Calculated properties

Crystal  Symmetry  System  experiment  Method  Result
zinc-blende MgSe  F-43m  -  MgSe (NaCl type (B1), Fm-3m): formation enthalpy = -272 kJ/mol (298 K)  RPA@r2SCAN  formation energy -1.5 eV per atom
BaC2  C2/m  -  -  optB88-vdW  lowest optical phonon at the zone centre (negative if imaginary) 43.43 cm⁻¹
AgFeO4  I-4  -  -  MACE-MPA-0 (machine-learned potential)  lowest optical phonon at the zone centre (negative if imaginary) 109.8 cm⁻¹
OsThH6  R-3m  -  -  MS-B86bl  volume 9 Å³ per atom
Zn3SiGe2P6  C2  -  -  PET-OMat-S (machine-learned potential)  volume 20 Å³ per atom
Rb3CuI2  Immm  -  -  LDA+U  lowest optical phonon at the zone centre (negative if imaginary) 33.28 cm⁻¹
ordered K0.5Na0.5CdBi  P4mm  in the KNaMg2Bi2 lattice  -  DFT-r2SCAN  density of states within about 0.2 eV of the Fermi level 0.060 states/eV per atom
Al7Co  P2/m  -  -  DFT-r2SCAN  mean distance from the Co site to its 12 nearest neighbours 2.686 Å